DFT results

* the reaction Ni(Cp)* + H* → Ni* + CpH* on Si-terminated NiSi2(111): optB88-vdW//rev-vdW-DF2 (remark: this method puts whole depositions too far uphill) reaction energy relative to isolated adsorbed species, without coadsorbate interactions -0.08 eV
* W–O scission by 2 HF(aq) in the WO₂(OH)-OWO₂OH cluster representing WO₃, pathway with the new ligand coordinating to the metal first, 3 additional explicit waters, preformed etchant complex at 1 mol/L: ωB97M-V/C-PCM//B3LYP-D4 (remark: this method missed its lab check; in ωB97M-V/SMD it lies below a neighboring minimum, so is no barrier from that side; includes the metal's uptake of water; the metal may hold too few waters; forms with a further bridge, which can be much lower, were left out) first transition-state free energy referenced to the reactants at infinite separation (tungsten–fluorine bond formation, 25 °C) -6.0 kJ/mol
* H interstitial in low-density amorphous InGaZnO₄ (5.24 g/cm³), charge -1, H bonded to an O whose neighbours are Zn at 1.97 Å, In at 2.16 Å, In at 2.55 Å, next O at 2.73 Å from the H: r²SCAN (remark: a learned potential made the glass; this method's wavenumbers just missed their lab check) O-H stretching mode frequency (harmonic) 3707 cm-1, r(O–H) 0.968 Å, Bader charge on H 0.58 e
* hydroxylated α-cristobalite SiO₂(101) (single silanols, 4.9 OH/nm²), surface O atom (bonded to H and Si, and to Zr of the adsorbate; level with the adsorbate-free surface's top heavy atom) beside the adsorbed product of the step O-Zr(NEtMe)3* + H2O → O-Zr(NEtMe)2(OH)* + HNEtMe (earlier: Zr(NEtMe)4 binds at O-H and loses NEtMe as HNEtMe), surface coverage 0.61 nm⁻²: PBEsol ΔSCF on r2SCAN+rVV10 geometries (remark: its lab check passed, but had no case like this; the product may have lower forms) O 1s binding energy (referenced to the vacuum level of the adsorbate-free surface, calibrated to one measured line) 538.84 eV, O 1s CLS relative to the substrate component 0.90 eV
* gaseous MoBr, name: molybdenum monobromide: r2SCAN-D4//ωB97X-D3(BJ) (remark: not checked against measurements) VEA 1.13 eV, adiabatic electron affinity 1.31 eV, vertical detachment energy of the anion 1.48 eV
* bilayer of WSSe (S-W-Se from the bottom) on WSSe (Se-W-S from the bottom) in AbA CbC stacking, sites labeled bottom to top, uppercase for anions and lowercase for cations: HSE06-D3(BJ) on r2SCAN+rVV10 geometries (remark: not checked against measurements; sensitive to the layer spacing, which this method didn't relax) energy relative to AbA BaB stacking 12.72 meV per unit cell
* Ru substituting for Cu at the (101)[010] symmetric tilt grain boundary in θ-CuAl2, 1.08 solute atoms per nm²: RPBE (remark: not checked against measurements; a lower structure of the clean boundary exists) segregation energy from the same sort of site in bulk CuAl₂ (negative if bound) at the most stable site -0.25 eV
* single Co atom on freestanding 1H-phase MoTe₂ monolayer with two Te vacancies on opposite faces at nearest sites, adatom at its binding site: r2SCAN+rVV10 (remark: this method missed its lab check) out-of-plane distance from the center plane of the sheet 1.85 Å
* capacitor at V = 0 (film: wurtzite Zn₀.₆₇Mg₀.₃₃O (0001), both electrodes: NbN (111) with N termination), 8 cation layers thick, ordered alloy with zigzag minority-cation chains, rocksalt NbN strained to match the film, abrupt interfaces, single domain, layers numbered from the interface the polarization points away from: r2SCAN+rVV10 (remark: not checked against measurements; an electrode reconstructed) mean net Bader charge on the cations of cation layer 1 1.40 e, mean net Bader charge on the cations of cation layer 2 1.40 e, mean net Bader charge on the cations of cation layer 3 1.41 e, mean net Bader charge on the cations of cation layer 4 1.41 e, mean net Bader charge on the cations of cation layer 5 1.41 e, mean net Bader charge on the cations of cation layer 6 1.41 e
* amorphous HfO₂ with 6.7 F atoms/nm², surface Hf atom (bonded to F and 5 O, and to O of the adsorbate; 3.3 Å below the adsorbate-free surface's top heavy atom) beside reacted acetic acid (split into C2H3O2 (on Hf) and H (on O)), surface coverage 0.84 nm⁻²: HSE06 ΔSCF on r2SCAN+rVV10 geometries (remark: its lab check passed, but had no case like this; one small patch, and a learned potential made the glass; the surface is metastable, as it has a lower form; its calibration, in a metal, may not carry over; other products may be lower; less sure for a transition metal in a compound) Hf 4f7/2 binding energy (referenced to the vacuum level of the adsorbate-free surface, calibrated to one measured line) 22.19 eV
* the reaction CH3Cl* → CH3* + Cl* on Al-terminated Al3Ta(110): r2SCAN+rVV10//rev-vdW-DF2 (remark: not checked against measurements) reaction energy relative to isolated adsorbed species, without coadsorbate interactions -1.82 eV
* zero-bias junction of FE Hf₀.₅Zr₀.₅O₂(001) (Pca2_1) with Ti-terminated TiN(111) on both sides, 8 cation planes thick, ordered alloy, rock-salt TiN strained to fit the film, abrupt single-domain model, polarization counted from cubic fluorite, with 1 O removed for each outermost cation at its top interface, polarized away from the top interface: LDA on r2SCAN+rVV10 geometries (remark: the same calculation in HSE06 missed its lab check; the film became distorted at an interface) φBn at the interface where P points from the electrode into the film 0.86 eV, φBn at the interface where P points from the film into the electrode 0.42 eV, hole Schottky barrier height with polarization pointing away from the interface 3.10 eV, p-type SBH (polarization into the interface) 3.54 eV
* zinc-blende ZnS(110), with one H2S for each top Zn, a third of them split into SH and H, Cl atom (in ClMoO2; bonded to Mo) of the adsorbed product of the step S-H* + MoO2Cl2 → S-MoO2Cl* + HCl, surface coverage 0.82 nm⁻²: r2SCAN ΔSCF on r2SCAN+rVV10 geometries (remark: not checked against measurements; the surface is metastable, as it has a lower form; the product may have lower forms) chemical shift ΔEb of the chlorine 2p3/2 binding energy relative to chlorine bonded to molybdenum in MoO₂Cl₂ vapour -2.37 eV, initial-state contribution to the chlorine 2p3/2 chemical shift from chlorine bonded to molybdenum in MoO₂Cl₂ vapour -0.93 eV, core-hole screening part of the Cl 2p3/2 CLS relative to Cl bonded to Mo in an isolated MoO₂Cl₂ molecule -1.44 eV
* InSb [F-43m], Se_Sb at the ISF on the (111) plane, defect charge of +1: HSE06 on r2SCAN geometries (VASP) (remark: not checked against measurements; uncertain by about 0.005 eV from the potential step across the fault) dopant segregation energy at the site closest to the fault plane, taken from the side of the polar fault with the lower dopant energy, negative values meaning segregation is favored -0.016 eV
* HF + SiF₃(NH₂) reaction yielding SiF₄ + NH₃ in water, 1 mol dm⁻³ in pure water, undissociated forms, no explicit solvent: PBE0-D3(BJ)/SMD//B3LYP-D4 (remark: checked against only a few measurements; the continuum hydrates HF too weakly) G(products) − G(reactants) at 25 °C -40.0 kJ/mol
* fluorinated hexagonal wurtzite (P6_3mc) ZnO(10-10) with 11.9 F/nm², ligand transfer F* + BBr3 → Br* + BFBr2, which hands Br to a top Zn atom (originally bonded to 4 F and 1 O), 1.34 nm^2 surface supercell: rev-vdW-DF2//r2SCAN+rVV10 (remark: r2SCAN+rVV10 missed its lab check on barriers; a barrierless path may exist; a higher saddle may lie on the way; much of the barrier may be the way back from a partly reacted state; the barrier may be largely the molecule's release from another site; the surface is metastable, as it has a lower form) intrinsic barrier from the adsorbed state 0.49 eV, transition-state energy vs. reactants at infinite separation -0.26 eV, transition-state energy relative to the adsorbed products 1.86 eV, max_(i<j) (Ej − Ei) along the reaction path, including desorption 0.79 eV
* Si-terminated CoSi₂(111) surface with one Si atom at 1.5 Å depth replaced by P: rev-vdW-DF2 (remark: this method missed its lab check on pure metals; the thin clean slab is slightly more stable with its upper planes slid) E_subst for P replacing Si, with μ(P) = E(PH₃, gas) − (3/2)E(H₂, gas) and μ(Si) = E(solid Si) per atom -0.27 eV, ΔE_seg (this site minus the equivalent site at 6.1 Å depth) -0.04 eV
* the gas-phase oxidative addition RhH(CO)3 + SiH2Cl2 → RhH(SiH2Cl)Cl(CO)3: transition-state theory with Eckart tunneling on CCSD(T)//ωB97X-D3(BJ) (remark: the same calculation in ωB97M-V missed its lab check on rates; may be far slower at low pressure; its basis overbinds saddles with such heavy atoms, so the barrier is probably too low) base-10 logarithm of the limiting high-pressure rate constant k∞ in cm³ molecule⁻¹ s⁻¹ at 100 °C -23.7, base-10 logarithm of the limiting high-pressure rate constant k∞ in cm³ molecule⁻¹ s⁻¹ at 200 °C -22.0, base-10 logarithm of the limiting high-pressure rate constant k∞ in cm³ molecule⁻¹ s⁻¹ at 300 °C -20.8, base-10 logarithm of the limiting high-pressure rate constant k∞ in cm³ molecule⁻¹ s⁻¹ at 400 °C -19.9
* the aqueous cleavage of the Hf-O bond of Hf(OH)3-OY(OH)2(H2O) (a cluster model of doped or mixed HfO2) by acid hydrolysis with H3O⁺, 3 further explicit waters, etchant at 1 mol/L, hydrolysis: r2SCAN-D4/SMD//B3LYP-D4 (remark: this method missed its lab check; the change with temperature is unreliable; the metal has fewer neighbors than in many solids, so may react far more easily than its film; the metal may hold too few waters; ωB97M-V's barriers on metals are below measured ones; forms with a further bridge, which can be much lower, were left out) log10 of the reaction rate per bond in 1/s from the Eyring equation at 80 °C with 1 M etchant 8.0, log10 of the reaction rate per bond in 1/s from the Eyring equation at 160 °C with 1 M etchant 9.0
* reaction Al(C2H5)2(acac)* → Al(C2H5)(acac)* + C2H5* on Al/Ni-terminated NiAl(110), acac: acetylacetonate: rev-vdW-DF2 r(Al···C) of the scissile bond in the transition structure 2.87 Å, magnitude of the TS imaginary frequency with the slab atoms held fixed 85 cm-1, net Bader charge of the adsorbate at the transition state -1.29 e, ZPE correction to Ea,fwd -0.02 eV
* elementary step CH₂C(C)CHO* + O* → CH₂C(C)CO* + OH* on Ru(10-15): harmonic transition-state theory on rev-vdW-DF2 (remark: this method missed its lab check on barriers) log10 of the forward rate constant in site⁻¹ s⁻¹ at 200 °C and unit coverages -4.1, log10 of the forward rate constant in site⁻¹ s⁻¹ at 300 °C and unit coverages -1.1, log10 of the forward rate constant in site⁻¹ s⁻¹ at 400 °C and unit coverages 1.0, log10 of the reverse reaction rate per site in s⁻¹ at unit coverages and 300 °C 0.7
* an O vacancy in amorphous In-Ga oxide (In:Ga = 1:5): HSE (remark: a learned potential made the glass; not checked against measurements; the RPA puts such levels lower in energy) sample-to-sample standard deviation of the ε(+2/0) charge transition level, each charge state at its most stable site 0.12 eV
* (Al, F) co-doped rutile TiO₂ with 1 Al replacing Ti and 1 F replacing O in 8 formula units, (101) epilayer commensurately strained on SnO₂, most stable atomic arrangement identified, sp. gr. P1, crystallographic axes of ideal rutile: GGA-PBEsol (remark: not checked against measurements; for one orientation of the dopants; the cell is polar, so this may be a frozen ferroelectric's response; undoped rutile TiO2 comes out much too soft; includes local shifts around the defects) formal-charge ionic polarization 25.1 μC/cm²
* Pb [Fm-3m], (111) lamella of four hexagonal-stacked layers, for the pair of bounding faces: r²SCAN (remark: not checked against measurements) fault energy per unit area 117 mJ/m², unrelaxed fault energy 122 mJ/m²
* amorphous WO₃ with an OH density of 4.1 nm⁻², as a model of native W oxide, reaction [C4H12NSi]H* + Ru(EtCp)2 → [C4H12NSi]Ru(EtCp)* + EtCpH (Ru(EtCp)2 = bis(ethylcyclopentadienyl)ruthenium) at a full inhibitor layer of bis(dimethylamino)dimethylsilane (bound by SiMe2(NMe2)2 + 2 H* → SiC4H13N* + C2H7N; 2.0 per nm²), less one molecule per cell,, simulation cell cross-section 1.46 nm²: r2SCAN+rVV10 (remark: one patch of a glass that a learned potential made) transition-state H–C distance (reacting atoms) 1.41 Å, transition-state Ru–N distance (reacting atoms) 3.84 Å, transition-state N–H distance (reacting atoms) 1.36 Å, transition-state Ru···C separation, minimum of 5 reacting pairs 2.24 Å, transition-state Ru···C separation, maximum of 5 reacting pairs 3.61 Å
* 4H-SiC, C self-interstitial next to a P-on-C substitution, 4H structure, charge state +1, at the carbon site coordinated by 4 silicon atoms at 1.89 Å: r²SCAN (remark: such values missed their lab check) initial-state ΔBE(C 1s) vs. defect-free crystal (single atom at r = 3.2 Å from defect center) 0.46 eV, initial-state ΔBE(C 1s) vs. defect-free crystal (single atom at r = 3.5 Å from defect center) 0.44 eV, initial-state ΔBE(C 1s) vs. defect-free crystal (single atom at r = 3.9 Å from defect center) 0.69 eV, initial-state ΔBE(C 1s) vs. defect-free crystal (single atom at r = 4.0 Å from defect center) 0.51 eV, initial-state ΔBE(C 1s) vs. defect-free crystal (single atom at r = 4.2 Å from defect center) 0.70 eV
* tungstenite (WS₂) [P6₃/mmc], Fe at an interstitial site: r2SCAN+rVV10 iron Bader net charge at a total defect charge of +1 0.81 e, iron Bader net charge at a total defect charge of 0 0.67 e, iron Bader net charge at a total defect charge of -1 0.55 e, iron Bader net charge at a total defect charge of -2 0.47 e
* amorphous mixed oxide of indium, gallium and zinc in the atomic proportions 2:1:1, O atom (bonded to 3 In and 1 Zn; 3.26 Å from the defect) at interstitial H (charge -1; as a hydroxyl; nearest metals Zn at 2.1 Å, Zn at 2.3 Å, Ga at 2.3 Å, In at 2.7 Å and In at 3.0 Å): r²SCAN (remark: not checked against measurements; a learned potential made the glass; it may ionize in a larger cell; metals trap two of the electrons, and in HSE06 such forms are almost never as stable as charge +1; without the cell's charged background, about 0.2 eV higher per unit of positive charge; with the core hole its sign may differ) initial-state O 1s core-level shift (CLS) from the mean O binding energy in the defect-free film 0.55 eV, initial-state chemical shift of the O 1s XPS binding energy from the same atom's defect-free value 0.03 eV
* bcc Mo(110) / L12 Al3Zr(111) junction, listed bottom to top, 12:3 surface-cell match, strain ≤ 2.9%, close-packed rows parallel: GGA-PBEsol (remark: the same calculation in r2SCAN missed its lab check; an idealized interface) work of adhesion between the lower Mo and the upper Al₃Zr 3.89 J/m2
* oxygen vacancy near the a-Al₂O₃/a-SiO₂ interface, 0.6 Å into the amorphous Al2O3 from interface 1, total charge 0, reaction: the O vacancy + H2 → 2 H on its cations: HISS (remark: one path at one site in one model; not checked against measurements) forward energy barrier 0.85 eV, backward barrier 2.04 eV, energy of reaction (final minus initial state) -1.20 eV
* first transition state for Ge-Si bond cleavage by F⁻ in the SiGe cluster model Ge(SiH₃)(OH)₂-SiH₃ in water, 2 further explicit waters, etchant at 1 mol/L, associative path; at this point: Ge-F forms: ωB97M-V/SMD//B3LYP-D4 WBI of the Ge–Si bond to the leaving group 0.95, IAO atomic charge at the Ge centre 0.86 e, IAO partial charge of the leaving silicon atom 0.43 e, WBI of the forming Ge–F bond 0.14
* fluorine-passivated Si(100)-2×1 surface with one fluorine atom on each dimer atom, etch step (*O)2(*SiF)SiF + HF(g) → (*O)(*SiF)SiF2 + *OH (HF breaking the Si-O back bond; O inserted in two of its back bonds), supercell cross-section 1.18 nm²: RPBE//r2SCAN+rVV10 (remark: r2SCAN+rVV10 missed its lab check on barriers) ΔE‡ relative to the adsorbed reactants 0.85 eV, relative TS energy (separated reactants = 0) 0.93 eV, backward barrier 1.15 eV, overall reaction barrier, taken as the greatest climb from any state to one after it 0.93 eV